First-principles data

At the transition-state theory on optB88-vdW//r²SCAN+rVV10 level, the reaction C6H9* + H2O → BuCCH + OH* at a full inhibitor layer of 1-hexyne (bound by BuCCH → C6H9* + ½ H2; 6.3 per nm²) on bare Ru(0001) (1.57 nm² cell, gas at 10 Pa) (remark: r2SCAN+rVV10 missed its lab check on layers' densities and losses; other bonds change too) shows an Arrhenius desorption energy E_des of the gaseous product, T = 250 °C of 1.66 eV and a log10 k in s⁻¹ for the product desorption step at 250 °C of 4.1.
At the transition-state theory on r²SCAN+rVV10 level, the reaction Hf(NMe2)4 → C8H23HfN4* + H* (by C-H scission; Hf(NMe2)4 = tetrakis(dimethylamido)hafnium) at a full inhibitor layer of phenylphosphonic acid (bound by PhPO3H2 → PC6H6O3* + ½ H2; 2.0 per nm²), less one molecule per cell, on clean (110) facet of W (1.48 nm² supercell, gas pressure 10 Pa) (remark: not checked against measurements; with estimated vibrations) shows an Arrhenius activation energy E_a with the adsorbed state as initial state, T = 250 °C of 0.31 eV, a log10(ν / s⁻¹) of the reaction out of the adsorbed state at 250 °C of 13.1, a log10[k(250 °C)/s⁻¹] for the adsorbed precursor state reacting of 10.1, a log10 of the backward rate constant (s⁻¹) at 250 °C of 6.3 and a log10 of the reactive uptake coefficient at 250 °C of 0.0.
At the transition-state theory on optB88-vdW//r²SCAN+rVV10 level, the reaction Hf(MeCp)2Me2 → C14H19Hf* + H* (by C-H scission, on the surface's metal atoms; Hf(MeCp)2Me2 = dimethylbis(methylcyclopentadienyl)hafnium) on bare (100) face of TiN (1.78 nm² supercell, gas pressure 10 Pa) (remark: r2SCAN+rVV10 missed its lab check on sticking probabilities; assumes that the H is carried off; other bonds change too) shows a log10(r_net / s⁻¹) per site at 150 °C, competing reactions neglected of -4.7, a log10(r_net / s⁻¹) per site at 250 °C, competing reactions neglected of -4.1, a log10(r_net / s⁻¹) per site at 350 °C, competing reactions neglected of -3.8 and a log10(r_net / s⁻¹) per site at 450 °C, competing reactions neglected of -3.5.
According to transition-state theory on optB88-vdW//r²SCAN+rVV10, HfCl4 adsorbed on a full inhibitor layer of phenylphosphonic acid (bound by PhPO3H2 + OH* → PC6H5O3* + H* + H2O; 3.3 per nm²) on a-HfO2 slab with 6.7 surface OH per nm² (1.19 nm² supercell, gas pressure 10 Pa) (remark: not checked against measurements; it binds more strongly between the inhibitors; one patch of a glass that a learned potential made; rates may be too high at low temperature; with estimated vibrations) has a log10 θ_eq of the intact molecule at 250 °C, neglecting reactions of -3.4.
At the r²SCAN+rVV10 level, the reaction Ru(acac)(CO)2* + H2 → RuH(CO)2* + Hacac on amorphous SiO2 with 4.1 OH per nm², carrying the product of O-H* + Ru(acac)2(CO)2 → O-Ru(acac)(CO)2* + Hacac (lateral cell area: 1.45 nm²) (remark: one patch of a glass that a learned potential made; the precursor's own reaction is doubtful; the slab has a lower form) shows an atoms-in-molecules (AIM) charge of the reacting Ru atom at the transition state of 1.23 e.
According to transition-state theory on optB88-vdW//r²SCAN+rVV10, MoO2Cl2 adsorbed on bare Cu(110) (1.08 nm² cell, gas at 10 Pa) (remark: not checked against measurements; a structure isn't fully relaxed) has a log10 θ_eq of the intact molecule at 250 °C, neglecting reactions of 0.0.
At the transition-state theory on r²SCAN+rVV10 level, WOCl4 adsorbed on a full inhibitor layer of aniline (bound by aniline + OH* → C6H6N* + H2O; 4.5 per nm²), less one molecule per cell, on a-Al2O3 slab with 7.2 surface OH per nm² (lateral cell area: 1.11 nm²) (remark: not checked against measurements; one patch of a glass that a learned potential made; the slab has a lower form; with estimated vibrations) shows an Arrhenius activation energy for molecular desorption (400 °C) of 0.69 eV, a log10 of the prefactor of molecular desorption in s⁻¹ at 400 °C of 17.6, a log10 k_des (k_des in s⁻¹) for desorption of the intact molecule at 250 °C of 10.9 and a log10 k_des (k_des in s⁻¹) for desorption of the intact molecule at 400 °C of 12.4.